Simulation summary

With Meep, on r2SCAN with the gap of HSE06, we obtain for HfGe2N4 (P4_122, No. 91) a flat-lens zone efficiency at λ = 532 nm of 59 %.
With r²SCAN, we obtain for PbNd3MgSb3O14 (R-3m, No. 166) (remark: 4f moments left out) a net spin moment of 0.00 μB per atom.